compound; space group; case; method; result
MoSi4C5; P3m1; +0.8% [11-20] uniaxial strain; DFT (PBEsol); "density of states N(E) averaged over approximately E_F ± 0.2 eV 0.161 states/eV per atom; ΔE vs. the undeformed cell 0.656 meV/atom; σ_uniaxial (tensile > 0) 2.941 GPa"
WMoTe4; -; sheet; DFT (PBE); density of states N(E) averaged over approximately E_F ± 0.2 eV 0.184 states/eV per atom